First-principles data

Calculations on Ag-site Cd in Mg₄PdAg₂ (R3̄m, #166) (sublattice concentration 1/8) with PET-MAD-S 1.6 (machine-learned potential) yield a substitution energy of 0.33 eV.
With hybrid DFT (HSE06), we obtain for Fe substituting for Ir (13-fold site) in Ti2Ir6B (P4/mmm) (1 in 24) an average DOS within approximately ±0.4 eV of the Fermi level of 0.258 states/eV per atom, an electron spin polarization in an energy window around E_F of 2.62 %, a total spin magnetic moment of the cell of 1.572 μB and a highest spin moment of any atom of 2.540 μB.
With optPBE-vdW, we obtain for the (100) surface of Ag7Cu (Cmmm) (15.5 Å film) (remark: doubtful: it includes the strain energy of another functional's geometry) a γ_surf of 1.04 J/m2.
With hybrid DFT (HSE06), we obtain for La-site Sc in LaCu₃S₃ (R3̄, #148) (sublattice concentration 1/4) a calculated width of the largest electronic gap close to E_F of 2.162 eV and a calculated HOMO-LUMO energy gap ΔE_HL of 2.162 eV.